Calculated properties

According to r2SCAN, CaRh6Sn3Si in No. 187 has an interband ε2 (3 eV) of 12 and an interband ε2 (5 eV) of 7.4.
At the r²SCAN+rVV10 level, Ba2CuAu3Sb4 in P-4m2 shows a permittivity at 633 nm (ε1) of 6.8 and a permittivity at 633 nm (ε2) of 15.